Relaxed structures from a DFT study of Al on Ga's site next to Ge on Ga's site in GaN (P63mc)

They can include metastable forms, forms that only their symmetry keeps from distorting, and reference structures, such as a clean host or a free molecule. Many lattices were held, and may come from another functional. Learned potentials proposed many of the starting structures, and made any amorphous part.

A supercell with the defect (1 Al, 76 Ga, 1 Ge and 78 N atoms, charge +1), relaxed in r2SCAN:
156
Lattice="11.1438 -2.7574 5.1846 -1.592 -8.2721 10.3692 6.3679 -5.5148 -10.3692" pbc="T T T"
N 7.96 -6.373 -8.398
Ga 6.35 -7.358 -7.768
N 6.369 -7.353 -5.823
N 12.745 -7.351 -5.823
N 9.556 -7.349 -5.824
N 4.781 -4.595 -5.831
Ga 6.366 -9.199 -5.178
Ga 7.962 -6.452 -5.187
Ga 4.772 -6.436 -5.18
Ga 11.154 -6.436 -5.179
N 6.364 -9.192 -3.224
N 9.55 -9.19 -3.23
N 12.738 -9.19 -3.231
N 15.921 -9.192 -3.232
N 4.775 -6.433 -3.232
N 7.961 -6.426 -3.245
N 11.149 -6.434 -3.231
N 3.186 -3.676 -3.231
N 6.375 -3.68 -3.245
Ga 4.772 -10.115 -2.584
Ga 7.959 -10.11 -2.592
Ga 11.144 -10.108 -2.592
Ga 14.323 -10.114 -2.591
Ga 6.367 -7.351 -2.596
Ga 9.554 -7.352 -2.594
Ga 12.741 -7.353 -2.592
Ga 15.913 -7.365 -2.593
Ga 4.776 -4.595 -2.594
Ga 7.96 -4.595 -2.586
N 6.326 -12.844 -0.626
N 4.776 -10.164 -0.614
N 7.959 -10.114 -0.632
N 11.144 -10.11 -0.639
N 14.329 -10.111 -0.638
N 3.188 -7.361 -0.638
N 6.366 -7.358 -0.642
N 9.55 -7.353 -0.642
N 12.738 -7.352 -0.639
N 4.776 -4.593 -0.641
N 7.96 -4.597 -0.639
N 11.142 -4.594 -0.639
N 3.177 -1.831 -0.632
Al 4.782 -11.952 -0.024
Ga 7.945 -11.951 -0.027
Ga 14.327 -11.951 0.003
Ga 11.142 -11.947 -0.003
Ga 6.361 -9.196 -0.006
Ga 9.553 -9.19 -0.003
Ga 12.736 -9.191 0
Ga 4.775 -6.434 -0.002
Ga 7.958 -6.436 0.001
Ga 11.143 -6.434 -0.002
Ga 14.324 -6.432 0.001
Ga 3.182 -3.677 -0.004
Ga 6.368 -3.678 0.002
Ga 9.552 -3.675 0.004
Ga 1.587 -0.906 -0.026
N 4.833 -11.981 1.917
N 9.553 -14.707 1.952
N 7.906 -11.979 1.971
N 14.326 -11.951 1.959
N 11.128 -11.949 1.952
N 3.19 -9.204 1.952
N 6.366 -9.19 1.95
N 9.545 -9.204 1.952
N 12.734 -9.194 1.953
N 1.594 -6.436 1.954
N 4.772 -6.431 1.952
N 7.96 -6.435 1.953
N 11.142 -6.438 1.953
N 3.175 -3.664 1.952
N 6.366 -3.678 1.954
N 9.552 -3.674 1.961
Ge 6.363 -12.864 2.579
Ga 9.563 -12.882 2.599
Ga 12.731 -12.868 2.592
Ga 4.782 -10.097 2.591
Ga 7.953 -10.09 2.598
Ga 11.144 -10.11 2.594
Ga 14.327 -10.111 2.593
Ga 3.184 -7.356 2.592
Ga 9.551 -7.354 2.592
Ga 12.736 -7.355 2.591
Ga 6.366 -7.344 2.592
Ga 1.592 -4.599 2.597
Ga 4.773 -4.593 2.591
Ga 7.959 -4.596 2.592
Ga 11.142 -4.599 2.592
Ga 3.202 -1.842 2.6
Ga 6.375 -1.842 2.593
N 6.365 -12.865 4.47
N 9.551 -12.869 4.543
N 12.734 -12.868 4.544
N 1.592 -10.11 4.548
N 4.779 -10.112 4.538
N 7.959 -10.109 4.543
N 11.144 -10.111 4.546
N 3.185 -7.354 4.546
N 9.553 -7.352 4.545
N 12.738 -7.356 4.545
N 6.369 -7.35 4.544
N 1.592 -4.595 4.549
N 4.777 -4.593 4.545
N 7.965 -4.589 4.546
N 14.376 -15.599 4.572
N 11.147 -4.595 4.553
Ga 12.747 -14.705 5.182
Ga 14.331 -11.958 5.179
Ga 4.76 -11.938 5.183
Ga 7.976 -11.939 5.18
Ga 11.149 -11.947 5.187
Ga 3.181 -9.188 5.186
Ga 6.369 -9.183 5.187
Ga 9.557 -9.188 5.187
Ga 12.739 -9.195 5.185
Ga 1.591 -6.436 5.187
Ga 4.776 -6.433 5.186
Ga 7.962 -6.43 5.184
Ga 11.147 -6.438 5.182
Ga 3.185 -3.681 5.187
Ga 6.37 -3.677 5.186
Ga 9.555 -3.669 5.181
N 12.751 -14.705 7.137
N 7.954 -11.952 7.123
N 11.144 -11.95 7.138
N 3.186 -9.193 7.14
N 6.368 -9.191 7.136
N 9.554 -9.19 7.138
N 1.59 -6.435 7.144
N 4.775 -6.433 7.14
N 7.961 -6.434 7.138
N 11.152 -6.424 7.138
Ga 9.551 -12.867 7.777
Ga 12.734 -12.867 7.781
Ga 1.592 -10.11 7.776
Ga 4.779 -10.11 7.776
Ga 7.96 -10.109 7.774
Ga 11.145 -10.111 7.778
Ga -0.006 -7.351 7.771
Ga 3.185 -7.353 7.776
Ga 6.368 -7.352 7.779
Ga 9.552 -7.35 7.777
N 4.776 -10.111 9.729
N 7.959 -10.112 9.727
N 11.144 -10.11 9.732
N 3.173 -7.351 9.738
N 6.365 -7.353 9.733
N 9.552 -7.352 9.73
Ga 11.141 -11.948 10.371
Ga 3.186 -9.193 10.367
Ga 6.37 -9.193 10.37
Ga 9.55 -9.192 10.367
N 11.142 -11.949 12.328
N 6.37 -9.193 12.327
N 9.55 -9.191 12.32
Ga 7.964 -10.108 12.971
